Computed values

compound & system & functional & remark & a$_{iso}$(⁶⁷Zn) [MHz] & principal value of A(⁶⁷Zn) with the smallest magnitude [MHz] & principal ⁶⁷Zn HFCC (middle in magnitude) [MHz] & ⁶⁷Zn hyperfine tensor eigenvalue of greatest magnitude [MHz] \\
\hline
amorphous InGaZnO4 (cooled at 270 K/ps) & Zn atom (neighbours O at 1.93, 1.94, 2.03 and 2.19 Å; nearest metal Ga at 2.87 Å; 2.46 Å from the defect) at an O vacancy (charge +1; the missing O was bonded to 1 In and 3 Zn; nearest metals In at 1.8 Å, Zn at 2.2 Å, Zn at 2.4 Å, Zn at 2.5 Å and Ga at 3.5 Å) & HSE06 on r2SCAN geometries & not checked against measurements; a learned potential made the glass; it may ionize in a larger cell; the isotropic part lacks core polarization; this form is never the stable one in HSE06 & 25.6 & 22.2 & 23.9 & 30.9 \\
amorphous ternary oxide containing gallium and zinc in a mole ratio of 1 to 1 & Zn atom (neighbours O at 1.96, 2.00, 2.01 and 2.01 Å; nearest metal Ga at 2.69 Å; 2.57 Å from the defect) at an O vacancy (charge +1; the missing O was bonded to 2 Ga and 1 Zn; nearest metals Ga at 1.7 Å, Ga at 1.9 Å, Zn at 2.6 Å, Zn at 2.8 Å and Ga at 3.3 Å) & LAK on r2SCAN geometries & not checked against measurements; a learned potential made the glass; it may ionize in a larger cell; the isotropic part lacks core polarization; this form is never the stable one in HSE06 & 31.2 & 27.3 & 29.4 & 37.0 \\
amorphous ternary oxide containing gallium and zinc in a mole ratio of 1 to 2 & Zn atom (neighbours O at 1.89, 1.95, 1.97 and 2.08 Å; nearest metal Ga at 3.04 Å; 4.85 Å from the defect) at an O vacancy (charge +1; the missing O was bonded to 2 Ga and 2 Zn; nearest metals Ga at 1.7 Å, Zn at 2.4 Å, Zn at 2.7 Å, Ga at 2.9 Å and Zn at 3.3 Å) & LAK on r2SCAN geometries & not checked against measurements; a learned potential made the glass; it may ionize in a larger cell; the isotropic part lacks core polarization; this form is never the stable one in HSE06 & 11.4 & 10.6 & 11.2 & 12.5 \\
amorphous ternary oxide containing gallium and zinc in a mole ratio of 1 to 5 & Zn atom (neighbours O at 1.83, 1.91 and 2.09 Å; nearest metal Ga at 2.79 Å; 1.91 Å from the defect) at an O vacancy (charge +1; the missing O was bonded to 1 Ga and 3 Zn; nearest metals Ga at 1.7 Å, Zn at 1.9 Å, Zn at 2.5 Å, Zn at 2.7 Å and Ga at 3.2 Å) & LAK on r2SCAN geometries & not checked against measurements; a learned potential made the glass; the isotropic part lacks core polarization; this form is never the stable one in HSE06 & 18.5 & 8.5 & 15.7 & 31.3 \\